First-principles data

With CCSD(T)//ωB97X-D3(BJ), we obtain for the gas-phase dissociative ionization e⁻ + Zn(NH2) → Zn⁺ + NH2 + 2 e⁻ (remark: not checked against measurements) a thermochemical reaction threshold ΔE(0 K) of 10.43 eV.

Calculations on the dipolar dissociation (DD) channel e⁻ + SiF3(OH) → [OH]⁻ + [SiF3]⁺ + e⁻ (gas phase) with ωB97M-V//ωB97X-D3(BJ) (remark: not checked against measurements) yield a thermochemical reaction threshold ΔE(0 K) of 13.26 eV.

With r2SCAN-D4//ωB97X-D3(BJ), we obtain for the H⁻ + InH(NH2)⁺ ion-pair channel of gas-phase InH2(NH2) under electron impact (remark: not checked against measurements; a structure keeps a stray imaginary mode) a thermochemical reaction threshold ΔE(0 K) of 8.99 eV.

Calculations on the gas-phase ion-pair formation e⁻ + Te2 → Te⁺ + Te⁻ + e⁻ (parent molecule: ditellurium) with B2GP-PLYP-D3(BJ)//ωB97X-D3(BJ) (remark: not checked against measurements) yield a thermochemical reaction threshold ΔE(0 K) of 9.49 eV.

With ωB97M-V//ωB97X-D3(BJ), we obtain for the gas-phase dissociative electron attachment e⁻ + IrCp(CO)(NMe3) → Ir(CO)(NMe3) + Cp⁻ (remark: not checked against measurements) a thermochemical reaction threshold ΔE(0 K) of 1.24 eV.

With B2GP-PLYP-D3(BJ)//ωB97X-D3(BJ), we obtain for the gas-phase ion-pair formation e⁻ + SiMe2(SiMe3) → SiMe(SiMe3)⁺ + CH3⁻ + e⁻ (remark: not checked against measurements) a thermochemical reaction threshold ΔE(0 K) of 9.88 eV.

With r2SCAN-D4//ωB97X-D3(BJ), we obtain for the ionizing electron–BH(OH2) collision in the gas phase that yields the BH cation, a neutral H2O fragment and 2 free electrons (remark: not checked against measurements; a structure keeps a stray imaginary mode; the neutral has a lower form) a thermochemical reaction threshold ΔE(0 K) of 9.89 eV.

With ωB97M-V//ωB97X-D3(BJ), we obtain for the gas-phase ion-pair formation e⁻ + SiEtF3 → SiF3⁻ + C2H5⁺ + e⁻ (remark: not checked against measurements) a thermochemical reaction threshold ΔE(0 K) of 9.69 eV.

Calculations on the gas-phase ion-pair formation e⁻ + ZrMeCl3 → ZrMeCl2⁺ + Cl⁻ + e⁻ with B2GP-PLYP-D3(BJ)//ωB97X-D3(BJ) (remark: not checked against measurements) yield a thermochemical reaction threshold ΔE(0 K) of 8.94 eV.

With r2SCAN-D4//ωB97X-D3(BJ), we obtain for the ionizing electron–ZrCl3(NSi2H6) collision in the gas phase that yields the ZrCl3 cation, a neutral NSi2H6 fragment and 2 free electrons (remark: not checked against measurements) a thermochemical reaction threshold ΔE(0 K) of 12.21 eV.

Calculations on the gas-phase dissociative ionization e⁻ + RhMe(CO)3 → RhMe(CO)2 + CO⁺ + 2 e⁻ with B2GP-PLYP-D3(BJ)//ωB97X-D3(BJ) (remark: not checked against measurements) yield a thermochemical reaction threshold ΔE(0 K) of 15.60 eV.

Calculations on the gas-phase dissociative electron attachment e⁻ + AlMe2Et → AlMe2⁻ + C2H5 with B2GP-PLYP-D3(BJ)//ωB97X-D3(BJ) (remark: not checked against measurements) yield a thermochemical reaction threshold ΔE(0 K) of 2.40 eV.

Calculations on the gas-phase dissociative electron attachment e⁻ + PtO(OH)2 → Pt(OH)2⁻ + O with PBE0-D3(BJ)//ωB97X-D3(BJ) (remark: not checked against measurements) yield a thermochemical reaction threshold ΔE(0 K) of 0.62 eV.

Calculations on electron-impact ion-pair formation from gas-phase S(OH) giving S⁺ + OH⁻ with CCSD(T)//ωB97X-D3(BJ) (remark: not checked against measurements) yield a thermochemical reaction threshold ΔE(0 K) of 11.67 eV.

Calculations on the gas-phase dissociative electron attachment e⁻ + EtCHO → CH3CHCHO⁻ + H (parent molecule: propanal) with r2SCAN-D4//ωB97X-D3(BJ) (remark: not checked against measurements) yield a thermochemical reaction threshold ΔE(0 K) of 2.10 eV.

Calculations on non-resonant production of the Cd⁺/F⁻ ion pair by electron impact on gaseous CdF with PBE0-D3(BJ)//ωB97X-D3(BJ) (remark: not checked against measurements) yield a thermochemical reaction threshold ΔE(0 K) of 8.06 eV.

Calculations on the gas-phase dissociative electron attachment e⁻ + MoO2(acac) → MoO(acac) + O⁻ (acac: acetylacetonato) with r2SCAN-D4//ωB97X-D3(BJ) (remark: not checked against measurements; a ground state's spin is unsure) yield a thermochemical reaction threshold ΔE(0 K) of 5.20 eV.

With PBE0-D3(BJ)//ωB97X-D3(BJ), we obtain for the Br⁻ + CFI2⁺ ion-pair channel of gas-phase CFBrI2 under electron impact (remark: not checked against measurements) a thermochemical reaction threshold ΔE(0 K) of 6.82 eV.

With r2SCAN-D4//ωB97X-D3(BJ), we obtain for the gas-phase dissociative electron attachment e⁻ + RhMe(CO) → RhMe⁻ + CO (remark: not checked against measurements) a thermochemical reaction threshold ΔE(0 K) of 1.53 eV.

With ωB97M-V//ωB97X-D3(BJ), we obtain for dissociative electron attachment to gas-phase NS yielding S⁻ and N (remark: not checked against measurements) a thermochemical reaction threshold ΔE(0 K) of 2.76 eV.

Calculations on the gas-phase electron-impact dissociative ionization MnI(CO)2 + e⁻ → I⁺ + Mn(CO)2 + 2e⁻ with PBE0-D3(BJ)//ωB97X-D3(BJ) (remark: not checked against measurements; includes a large, rough spin-orbit shift) yield a thermochemical reaction threshold ΔE(0 K) of 13.31 eV.

Calculations on the gas-phase dissociative ionization e⁻ + ScCl3(OMe2) → ScCl3⁺ + Me2O + 2 e⁻ with ωB97M-V//ωB97X-D3(BJ) (remark: not checked against measurements) yield a thermochemical reaction threshold ΔE(0 K) of 12.43 eV.

With r2SCAN-D4//ωB97X-D3(BJ), we obtain for dissociative ionization of gas-phase GeCl4 by electron impact to give GeCl3⁺ + Cl + 2e⁻ (remark: not checked against measurements) a thermochemical reaction threshold ΔE(0 K) of 12.28 eV.

With r2SCAN-D4//ωB97X-D3(BJ), we obtain for the gas-phase dissociative electron attachment e⁻ + InMe2(Me-amd) → InMe2 + Me-amd⁻ (Me-amd: N,N'-dimethylacetamidinato) (remark: not checked against measurements) a thermochemical reaction threshold ΔE(0 K) of 1.83 eV.

Calculations on the gas-phase dissociative electron attachment e⁻ + GeCl4(py) → GeCl3(py)⁻ (as loosely held pieces) + Cl (py: pyridine) with r2SCAN-D4//ωB97X-D3(BJ) (remark: not checked against measurements) yield a thermochemical reaction threshold ΔE(0 K) of -0.21 eV.

Calculations on the gas-phase dissociative ionization e⁻ + AlCl3(NCMe) → AlCl3⁺ + MeCN + 2 e⁻ (NCMe: acetonitrile) with CCSD(T)//ωB97X-D3(BJ) (remark: not checked against measurements) yield a thermochemical reaction threshold ΔE(0 K) of 12.76 eV.

Calculations on the gas-phase dissociative electron attachment e⁻ + ZrCp(NH2)3 → ZrCp(NH2)2 + NH2⁻ with PBE0-D3(BJ)//ωB97X-D3(BJ) (remark: not checked against measurements) yield a thermochemical reaction threshold ΔE(0 K) of 3.35 eV.

Calculations on the NiPr2⁻ + AlCl fragmentation channel in DEA to gaseous AlCl(NiPr2) with B2GP-PLYP-D3(BJ)//ωB97X-D3(BJ) (remark: not checked against measurements) yield a thermochemical reaction threshold ΔE(0 K) of 1.17 eV.

Calculations on the gas-phase dissociative electron attachment e⁻ + AlMe(tBu) → Al(tBu) + CH3⁻ with PBE0-D3(BJ)//ωB97X-D3(BJ) (remark: not checked against measurements) yield a thermochemical reaction threshold ΔE(0 K) of 2.06 eV.

With r2SCAN-D4//ωB97X-D3(BJ), we obtain for the gas-phase dissociative electron attachment e⁻ + SnMe3(NHMe) → SnMe2(NHMe)⁻ + CH3 (remark: not checked against measurements) a thermochemical reaction threshold ΔE(0 K) of 0.96 eV.

With ωB97M-V//ωB97X-D3(BJ), we obtain for the gas-phase ion-pair formation e⁻ + CuO → Cu⁺ + O⁻ + e⁻ (remark: not checked against measurements) a thermochemical reaction threshold ΔE(0 K) of 9.07 eV.

With r2SCAN-D4//ωB97X-D3(BJ), we obtain for the S⁻ + SbS⁺ ion-pair channel of gas-phase SbS2 under electron impact (remark: not checked against measurements) a thermochemical reaction threshold ΔE(0 K) of 8.40 eV.